Simulation summary

| Crystal | Case | Method | Remark | ΔE_vac vs. the unmodified surface (referenced to the potential deep in the slab) [eV] |
|---|---|---|---|---|
| restructured amorphous Al2O3 bearing OH groups, of which 5.4 per nm² have been replaced with bromine | surface unit cell of 1.11 nm² | r2SCAN+rVV10 | a rebuilt layer, which a real surface needn't reach; one patch of a glass that a learned potential made | 2.76 |